DFT results

When an isolated Zr⁰–Pt⁰ atom pair (lowest electronic state found) is calculated with scalar-relativistic r²SCAN, the E_HOMO at R = 0.8 Å is -4.15 eV, the E_HOMO at R = 0.9 Å is -3.93 eV, the E_HOMO at R = 1 Å is -3.85 eV, the E_HOMO at R = 1.1 Å is -3.80 eV, the E_HOMO at R = 1.2 Å is -3.72 eV and the E_HOMO at R = 1.3 Å is -3.77 eV.